Calculated properties

Compound & Symmetry & System & Functional & Remark & Result \\
\hline
monoclinic hafnia & P21/c & Y_Hf–C_O, charge +2, spin 1/2, on the O site with 3 Hf at a mean 2.08 Å, about C1 symmetry, nucleus: O with 1 C at 1.41 Å and 3 Hf at 2.22 to 2.52 Å, 1.41 Å from the atom with the most spin & DD-PBE0 on HSE06 geometries & - & isotropic hyperfine parameter a for ¹⁷O -8.83 MHz; ¹⁷O dipolar hyperfine coupling T (A∥ = a_iso + 2T) -14.3 MHz; ¹⁷O NQCC -7.69 MHz; site spin magnetisation (Voronoi-cell integration) 0.088 electrons \\
a-C:H with a hydrogen content of 36 at.% (simulation cell C96H54) & - & reaction C=C + HBr → C(Br)-CH of one molecule with one C=C bond, at one 1.32 Å bond picked as typical, with the attacked C bonded to 3 C, and the double bond's other C to 3 C at angles of 116° and 126° to the bond, in the product & r2SCAN+rVV10 & the glass is a bond-switching model & Bader atomic charge Q of the attacked carbon centre -0.02 e; net Bader charge of the other C atom of the double bond -0.01 e; Bader charge of the bromine from the molecule -0.17 e; Bader effective charge of the H atom that undergoes transfer 0.06 e \\
uncovered (111) face of copper & - & Cl atom (bonded to 3 Cu of the surface; one of 2 alike) of the adsorbed product of the step MoCl4* → MoCl3* + Cl* (earlier: MoCl5 dissociates at its bond to Cl), at a coverage of 1.14/nm² & PBEsol ΔSCF on r2SCAN+rVV10 geometries & its lab check passed, but had no case like this; the product may have lower forms & Cl 2p3/2 binding energy (referenced to the Fermi level, calibrated to one measured line) 198.37 eV \\
rhombohedral LaAlO3 & R-3c & interstitial P & DD-RSH-CAM & a lower state may be missing; this method missed its lab check & q_max (stable charge states) 5 e; lowest value of q among the stable charge states -1 e \\
the reaction Hf(NH2)F3* → Hf(HF)(NH)F2* on Hf/N-terminated HfN(100) & - & - & harmonic transition-state theory on r2SCAN+rVV10//rev-vdW-DF2 & the same calculation in rev-vdW-DF2 missed its lab check on barriers; probably too high; no saddle, and the path may rise further & decadic logarithm of the forward rate coefficient in s⁻¹ at 200 °C -17.7; decadic logarithm of the forward rate coefficient in s⁻¹ at 300 °C -11.9; decadic logarithm of the forward rate coefficient in s⁻¹ at 400 °C -7.9; log10 of the reverse rate coefficient in s⁻¹ at 300 °C 10.5 \\
amorphous oxide of Ga and Zn in the atomic ratio 1:2 & - & Ga atom (bonded to 4 O; 2.57 Å from the defect) at an O vacancy holding two H (charge +2; as one H on metal and a hydroxyl; the missing O was bonded to 1 Ga and 3 Zn; nearest metals Ga at 1.7 Å, Zn at 2.3 Å, Zn at 2.8 Å, Zn at 3.0 Å and Zn at 3.4 Å) & r²SCAN & not checked against measurements; a learned potential made the glass; without the cell's charged background, about 0.2 eV higher per unit of positive charge; with the core hole its sign may differ & initial-state contribution to the Ga 1s binding energy shift from the average over Ga atoms in the defect-free film 0.03 eV; initial-state ΔBE(Ga 1s) vs. the same atom without the defect 0.57 eV \\
H-passivated Ge(001)-(2×1) & - & reaction Si2H6(g) + H* → Si2H5* + H2(g) (exchange with a surface group; the molecule's Si atom gives one of its own H atoms to the leaving group, and takes the surface's) at a surface Sn atom next to Ge, 2.56 nm² simulation cell & HSE06-D3(BJ)//r2SCAN+rVV10 & not checked against measurements & adsorption energy before reaction (negative if bound) -0.53 eV; reaction energy from separated reactants to separated products -0.71 eV; energy of the adsorbed products relative to the separated reactants, before desorption -0.79 eV; desorption energy of the gas-phase product 0.08 eV \\
HfB2 & P6/mmm & Sn on B's site & PBEsol on r2SCAN geometries & not checked against measurements; may not be converged with the cell's size & heat of solution of tin (references: bulk Sn and bulk B) 7.93 eV \\
MgO (magnesium oxide) & Fm-3m & B_Mg–B_Mg, charge -1, spin 1/2, about C2v symmetry, nucleus: O with 1 B at 1.44 Å and 4 Mg at 1.97 to 2.23 Å, 1.44 Å from the atom with the most spin, mean of 2 alike & HSE06 & - & isotropic hyperfine parameter a for ¹⁷O -3.02 MHz; ¹⁷O dipolar hyperfine coupling T (A∥ = a_iso + 2T) -7.28 MHz; ¹⁷O NQCC -4.44 MHz; ηQ 0.82; site spin magnetisation (Voronoi-cell integration) 0.038 electrons; site-projected net spin of p character (PAW sphere) 0.024 electrons \\
As dangling bond with one As, one Ga and one In back-bond near the Al2O3/As-terminated In0.5Ga0.5As(001) interface & - & 1.3 Å into the In0.5Ga0.5As from interface 1, the upper As-terminated (001) face of In0.5Ga0.5As against Al2O3, total charge -1, reaction: As-H + H in a bond of the channel → bare As + H2 & r²SCAN & one path at one site in one model; an end point may not be fully relaxed; may include a change elsewhere in the stack; the path dips below its start; the reactants have a lower arrangement; not checked against measurements & forward barrier height 0.49 eV \\
silicon-rich amorphous SiN:H containing 13 at.% hydrogen (modeled as Si52N56H16) & - & reaction Si-N + HBr → Si-Br + H-N of one molecule with one Si-N bond, at one 1.74 Å bond picked for a low transition state and for a low product, with the attacked Si bonded to 2 N and 2 Si, and the leaving N to 1 H and 2 Si at angles of 113° and 138° to the bond, before the molecule comes & r2SCAN+rVV10 & the glass is a bond-switching model & Bader atomic charge Q of the attacked silicon centre 1.58 e; net atomic charge of the leaving N from Bader analysis -1.96 e \\
SrTiO3 with an amorphous structure & - & reaction Ti-O + H2 → Ti-H + H-O of one molecule with one Ti-O bond, one typical site, d(Ti–O) = 1.99 Å, ∠Ti–O–X = 86°, 97° and 101° to this bond, attacked Ti coordination 5 O, leaving O coordination 2 Ti + 2 Sr & r2SCAN on r2SCAN+rVV10 geometries & not checked against measurements; a learned potential made the glass; the search is unsure in glasses with a metal & insertion energy of the intact molecule from the gas phase to a site beside the bond in the empty glass 0.62 eV \\
diamond cubic silicon & Fd-3m & Zn_Si–Bi_Si, charge 0, spin 1/2, about Cs symmetry, nucleus: Si with 3 Si at 2.33 to 2.34 Å and 1 Zn at 2.44 Å, with the most spin & HSE06 & probably depends on the cell's size; the isotropic part lacks core polarization & Si-29 contact hyperfine constant -70.5 MHz; b(²⁹Si) (A∥ = a + 2b) -33.3 MHz \\
4H-silicon carbide & - & hydrogen interstitial neighboring substitutional vanadium on the silicon site, 4H polytype, charge -1, spin 1/2, on the hexagonal site of Si, about Cs symmetry, nucleus: C with 3 Si at 1.85 Å and 1 V at 2.07 Å, 2.07 Å from the atom with the most spin & HSE06 & a mean over unlike nuclei or directions & ¹³C hyperfine tensor eigenvalue with the smallest absolute value -11.4 MHz; intermediate-magnitude principal value of the ¹³C hyperfine tensor -11.7 MHz; A(¹³C) principal value (largest in magnitude) -15.6 MHz; core polarisation term of the ¹³C isotropic HFCC 1.11 MHz \\
amorphous InGaZnO4 with 6.9 OH per nm² & - & reaction OH* + AcOH → OAc* + H2O (surface group's replacement), 1.16 nm² cell & RPBE//r2SCAN+rVV10 & not checked against measurements; one patch of a glass that a learned potential made & reactant adsorption energy (negative if bound) -0.09 eV; reaction energy from separated reactants to separated products -0.27 eV; energy of the separated products relative to the separated reactants for the best site identified -0.13 eV; reaction energy ΔEr before product desorption, referenced to the separated reactants -0.03 eV; E_des of the gas-phase product -0.24 eV \\
reaction Si2H6* → 2 SiH3* on Co/Si-terminated CoSi(100) precovered with 0.6 iPr-dad per nm² & - & 1.56 nm² cell, iPr-dad: 1,4-diisopropyl-1,4-diazabutadiene & harmonic transition-state theory on RPBE//rev-vdW-DF2 & - & log10(k_rev/s⁻¹) at 300 °C, per site at unit coverages 5.3; log10 of the reactive sticking coefficient at 300 °C, neglecting site blocking by the layer 0.0 \\
Mg-Si co-doped wurtzite Al0.75Sc0.25N with 8.33% Mg and 8.33% Si on the cation sites & - & unstressed, disorder represented by a single Al28Sc12Si4Mg4N48 quasirandom cell & HSE06 on r2SCAN+rVV10 geometries & this method missed its lab check & calculated band gap (counting any defect levels) 3.99 eV \\
the gas-phase dissociative ionization e⁻ + ScEt3 → ScEt2 + C2H5⁺ + 2 e⁻ & - & - & B2GP-PLYP-D3(BJ)//ωB97X-D3(BJ) & not checked against measurements & thermochemical threshold Eth(0 K) 10.99 eV \\
metal-insulator-metal stack (monoclinic HfO2(010), Mo(110) electrodes, O excess of 5.6 atoms/nm²) & - & Hf atom (bonded to 1 N at 2.03 Å and 5 O at 2.11 to 2.21 Å; bonded to the added N; 3.2 Å into the monoclinic HfO2(010) from the electrode's outer plane) at N on O's site (4.5 Å into the monoclinic HfO2(010) from the electrode's outer plane) in a stack & LAK ΔSCF on r2SCAN geometries & atoms' shifts narrowly missed their lab check; one small model of the interface; the shift's zero is unsure by a few tenths of an eV; the frozen core made Hf's shifts 21% too large in test molecules & Hf 4f core-level shift relative to the mean binding energy 3 to 5.5 Å from the metal in defect-free monoclinic HfO2(010) -0.81 eV \\
SiH4* + F* → SiH3* + HF* on Ti5Si3(0001) (Si/Ti termination) & - & - & rev-vdW-DF2 & not checked against measurements; the program warned about an electronic state & reaction energy E_rxn, non-interacting separate adsorbates 2.36 eV \\
amorphous Ga-Zn oxide (Ga:Zn = 2:1) & - & O atom (bonded to 2 Ga and 1 Zn; 3.19 Å from the defect) at interstitial H (charge +1; as a hydroxyl; nearest metals Ga at 2.4 Å, Zn at 2.5 Å, Ga at 2.5 Å, Ga at 2.6 Å and Zn at 3.3 Å) & r²SCAN & such values missed their lab check; a learned potential made the glass & NQCC C_Q for ¹⁷O 5.26 MHz; asymmetry parameter η of the electric field gradient tensor 0.17 \\
gaseous Sc(NH2) & - & name: amidoscandium & binary-encounter-Bethe (BEB) theory on Hartree-Fock orbitals with an ωB97M-V threshold & not checked against measurements; its ionization threshold is unsure & total electron impact ionisation cross-section at 8 eV 1.34 Å²; total electron impact ionisation cross-section at 10 eV 2.51 Å²; total electron impact ionisation cross-section at 12 eV 3.52 Å²; total electron impact ionisation cross-section at 15 eV 4.73 Å²; total electron impact ionisation cross-section at 20 eV 6.24 Å² \\
a single Co adatom on Ag(111) under 1.5% of biaxial compression & - & - & RPBE & the same calculation in r2SCAN+rVV10 missed its lab check on metal adatoms & energy of adsorption from the free atom (negative for stable adsorption) -1.813 eV \\
VSi2 (vanadium disilicide) & P6222 & v_V–C_i, in a hole beside the vacant site & RPBE & not checked against measurements & formation energy relative to that of off-center C on V's site -0.67 eV; E_f − E_f,min for C sites, V-rich limit bounded by zero native defect formation energy 2.81 eV; E_f − E_f,min for C sites, Si-rich limit bounded by zero native defect formation energy 0.00 eV; E_f − E_f,min for C sites at mid-range chemical potentials 0.78 eV \\
ZrO2 (polar orthorhombic Pca2₁) doped with Eu on 12.5% of the cation sublattice and charge-balanced by vacancies on 3.12% of O sites & - & fully relaxed, one Zr28Eu4O62 special quasirandom structure (SQS), single-domain, x_1 along the long axis and x_3 along P, with P referenced to fluorite & r2SCAN+rVV10 & a more distorted form of the stress-free polar phase is lower; functionals disagree widely & clamped-ion piezoelectric constant e33 0.54 C/m²; internal-strain part of the piezoelectric stress constant e33 -1.63 C/m² \\
product complex of the gas-phase ligand exchange Pt(CH3)2(cod) + BCl3 → Pt(CH3)(cod)Cl + BCl2CH3 & - & singlet; cod: 1,5-cyclooctadiene & ωB97M-V//ωB97X-D3(BJ) & not checked against measurements & ΔH_298 with respect to the isolated reactants -91.9 kJ mol⁻¹ \\
missing oxygen atom in amorphous In-W oxide with an In-to-W atomic ratio of 5:1 & - & 7-site average, 3 In around the O site, Fermi level at the CBM, chemical potential from ½O2 & HSE06 & a learned potential made the glass; not checked against measurements; single trapped electrons weren't searched, and may be lower in hybrids; at some sites another trap is over 1 eV lower & defect formation energy E^f[X^q] for q = 0 2.91 eV \\
corundum-type gallium(III) oxide & - & point defect Pd_i & DD-RSH-CAM & the guest may have taken a host atom's site & nearest-neighbor Pd-O distance (charge state +4) 1.91 Å \\
monoclinic zirconium dioxide & P21/c & point defect Zn_Zr, charge -1, spin 1/2, about C1 symmetry, nucleus: O with 3 Zr at 2.15 to 2.24 Å and 1 Zn at 2.34 Å, 2.61 Å from the atom with the most spin & HSE06 & this charge is never the stable one & isotropic hyperfine parameter a for ¹⁷O -7.95 MHz; ¹⁷O dipolar hyperfine coupling T (A∥ = a_iso + 2T) -7.02 MHz; ¹⁷O NQCC -0.96 MHz; ηQ 0.49; site spin magnetisation (Voronoi-cell integration) 0.039 electrons; s contribution to the site's PAW-sphere spin magnetisation 0.001 electrons \\
WSi2 (tungsten disilicide) & I4/mmm & migration of the sulfur interstitial & r²SCAN & not checked against measurements & classical (001) in-plane migration barrier (no ZPE) 1.04 eV; energy barrier to diffusion parallel to the (001) plane including zero-point vibrational energy 1.02 eV \\
the gas-phase dissociative electron attachment e⁻ + InCpCl2 → InCpCl + Cl⁻ & - & - & CCSD(T)//ωB97X-D3(BJ) & not checked against measurements & thermochemical threshold Eth(0 K) 0.13 eV \\
alpha-quartz germania & - & V_O–Y_Ge, charge 0, spin 1/2, about C1 symmetry, nucleus: O with 2 Ge at 1.74 to 1.76 Å, 3.36 Å from the atom with the most spin & r2SCAN on HSE06 geometries & this charge is never the stable one; in a test radical the isotropic part was over 25% off the all-electron value & isotropic hyperfine parameter a for ¹⁷O -8.93 MHz; ¹⁷O dipolar hyperfine coupling T (A∥ = a_iso + 2T) -2.70 MHz \\